DFT results

1. gaseous HMe-amd, 10 Pa in 100 Pa of N2, HMe-amd: N,N'-dimethylacetamidine: unimolecular rate theory on r²SCAN-D4//PBE0-D3(BJ) (remark: the same calculation in ωB97M-V missed its lab check on main-group rates; faster routes may be missing) log10 of the upper-bound overall first-order rate of one-step unimolecular decomposition in s⁻¹ at 100 °C -21.9, log10 of the upper-bound overall first-order rate of one-step unimolecular decomposition in s⁻¹ at 200 °C -13.2, log10 of the upper-bound overall first-order rate of one-step unimolecular decomposition in s⁻¹ at 300 °C -7.5, log10 of the upper-bound overall first-order rate of one-step unimolecular decomposition in s⁻¹ at 400 °C -3.5, lower bound on decomposition temperature T_dec, defined by a total one-step unimolecular rate of 0.01 s⁻¹ 450 °C
2. reaction (Cp)* → cyclo[CCHCHCHCH]* + H* on Ru/Si-terminated CsCl-type RuSi(110): RPBE//rev-vdW-DF2 (remark: not checked against measurements) reaction energy relative to isolated adsorbed species, without coadsorbate interactions 0.35 eV
3. amorphous HfO2 surface with an OH density of 6.7 nm⁻², reaction O-[C3H9Si]* + Hf(NMe2)4 → O-Hf(NMe2)3* + [C3H9Si]NMe2 (Hf(NMe2)4 = tetrakis(dimethylamido)hafnium) at a full inhibitor layer of (dimethylamino)trimethylsilane (bound by SiMe3(NMe2) + H* → SiC3H9* + C2H7N; 2.5 per nm²), 1.19 nm² cell: optB88-vdW//r²SCAN+rVV10 (remark: not checked against measurements; one patch of a glass that a learned potential made; other bonds change too) reaction energy from the separated reactants to the adsorbed products -0.44 eV, ΔE, separated reactants → separated products -0.21 eV
4. planar-constrained hexagonal h-AlN with 83.3% of the cations replaced by Ga, stress-free, one quasi-random Ga40Al8N48 cell: r²SCAN+rVV10 average Bader charge per Ga atom 1.71 e, average Bader charge per Al atom 2.52 e, average Bader charge per N atom -1.84 e
5. pristine Co(0001), surface Co atom (bonded to 9 Co, and to 3 C of the adsorbate; 0.3 Å above the adsorbate-free surface's top heavy atom) beside intact adsorbed hexafluorobutadiene, coverage 1.19 per nm²: r²SCAN ΔSCF on r²SCAN+rVV10 geometries (remark: its lab check passed, but had no case like this; about the mean of a spin-split line) XPS chemical shift of Co 2p3/2 from the substrate component 0.10 eV, initial-state contribution to the Co 2p3/2 core-level shift relative to the substrate peak -0.08 eV, final-state (screening) contribution to the Co 2p3/2 binding energy shift from the substrate line 0.18 eV
6. substitutional Hf on the Al site at the 180° domain wall lying in the (10-10) plane of wurtzite AlN, the zigzag inversion boundary IDB*, at -2% biaxial strain across the polar axis, charge +1, one defect per 92 Å² of wall, wall moving held flat: r²SCAN on r²SCAN+rVV10 geometries (remark: not checked against measurements; uncorrected for its images' field, which can attract the wall) barrier to the wall stepping through the defect in the more favourable direction 3.479 eV, energy barrier for the DW to step through the point defect, hard direction of motion 3.617 eV, overall migration barrier of the domain wall past the defect in the easier direction 3.866 eV, overall energy barrier for the domain wall to pass the defect, harder direction 3.867 eV
7. HI adsorbed on Mo(110) precovered with 6.2 Br per nm², 1.12 nm² cell: RPBE//rev-vdW-DF2 (remark: the same calculation in rev-vdW-DF2 missed its lab check on clean surfaces) surface binding energy of the adsorbate, E_b (negative if bound) 0.19 eV
8. beta-Si3N4 [P63/m, hexagonal], Ti substituting for Si, charge -2, spin 1, about Cs symmetry, nucleus: N with 3 Si at 1.72 to 1.76 Å, 3.25 Å from the atom with the most spin: hybrid DFT (HSE06) p-orbital spin population in the atom's PAW sphere 0.005 electrons
9. bare rutile TiO2(110), ordered monolayer of the phosphonic acid C12H27O3P (R-PO(OH)2 → RPO3H* + H*, R = dodecyl, H* on a surface anion), 2.61 molecules per nm², 1 per cell: rev-vdW-DF2 (remark: this kind of calculation missed its lab check; sensitive to the slab's thickness; such changes were mostly too negative) surface-dipole contribution to the work function change on coating (vacuum-level step, no band bending) -1.17 eV
10. gas-phase reaction NHBr2 → NHBr + Br: a collision-limit estimate on ωB97M(2)//PBE0-D3(BJ) (remark: not checked against measurements) log₁₀ of the upper-bound high-pressure-limit rate coefficient in s⁻¹ at 200 °C -1.6, log₁₀ of the upper-bound high-pressure-limit rate coefficient in s⁻¹ at 300 °C 1.6, log₁₀ of the upper-bound high-pressure-limit rate coefficient in s⁻¹ at 400 °C 3.8
11. L1₁-ordered CuPt: DFT (r2SCAN) (remark: not checked against measurements) EPC constant λ 0.163, transport electron-phonon coupling constant λ_tr along a 0.177, transport electron-phonon coupling constant λ_tr along c 0.111, logarithmic average phonon frequency ω_log 15.1 meV
12. methylated amorphous SiO2 (a model of SiOCH), with 2.8 Si-CH3 and 1.4 OH per nm², reaction OctSH → C8H17S* + H* (by S-H scission, opening one of the surface's Si-O bonds; OctSH = 1-octanethiol), 2.90 nm² cell, gas at 10 Pa: transition-state theory on r²SCAN+rVV10 (remark: this method missed its lab check on sticking probabilities; one patch of a glass that a learned potential made; the slab may have a lower form) Arrhenius activation energy of the surface reaction starting from the adsorbed state at 250 °C 1.37 eV, log10 A (s⁻¹), reaction from the adsorbed state, 250 °C 12.4, log10 of the forward rate constant from the adsorbed state (s⁻¹) at 250 °C -0.8, log10 of the backward rate constant (s⁻¹) at 250 °C 3.2, log10(r_fwd / s⁻¹) per site at 250 °C, reverse reaction neglected -7.9
13. tetragonal Ni2BaAs2 [I4/mmm, tetragonal], r2SCAN structure: hybrid DFT (HSE06) G/A (ballistic) across (001) 0.289 ×10¹⁵ S/m², G/A (ballistic) across (100) 0.719 ×10¹⁵ S/m², G/A (ballistic) across (110) 0.705 ×10¹⁵ S/m², G/A (ballistic) across (101) 0.697 ×10¹⁵ S/m², G/A (ballistic) across (111) 0.692 ×10¹⁵ S/m²
14. OH-containing amorphous SiO2 (OH/Si molar ratio 1/6, cell composition Si36O75H6), one CH4 molecule, at one cell's bottleneck, in a ring of 12 Si and 12 O atoms, centred 2.35 Å from the nearest atom of the undisturbed glass, closest contact H to O 2.11 Å: r²SCAN on r²SCAN+rVV10 geometries (remark: not checked against measurements; the glass is a bond-switching model) gas permeation barrier, taken as the maximum insertion energy along the easiest path through the glass with respect to the free gas 0.89 eV, energy barrier for diffusion along the easiest path through the glass (highest point minus lowest-energy site) 1.01 eV
15. polar orthorhombic (Pca21) Hf0.5Zr0.5O2 with Gd on 12.5% of the cation sites and compensating vacancies on 3.12% of the O sites, (001) film at +2% biaxial strain, one quasi-random Hf14Zr14Gd4O62 cell: DFT (LDA) (remark: not checked against measurements) average low-frequency dielectric constant at constant strain 25.8, ε_zz^S (static, z along the film normal) 28.2, direction-averaged optical permittivity 5.17, static dielectric tensor component ε_11 at fixed strain, with 1 along the long axis a 21.8, clamped static relative permittivity along b 27.3, static dielectric constant parallel to the polarization axis c at constant strain 28.2
16. amorphous indium gallium oxide with an atomic In:Ga ratio of 1:2, Ga atom (bonded to 4 O; 3.09 Å from the defect) at interstitial H (charge -1; as H on metal; nearest metals In at 1.8 Å, Ga at 2.1 Å, Ga at 3.1 Å, Ga at 3.4 Å and Ga at 3.7 Å): DFT (r2SCAN) (remark: such values missed their lab check; a learned potential made the glass; usually not the lowest form at this charge) C_Q (e²qQ/h) of ⁷¹Ga -21.8 MHz, η_Q 0.83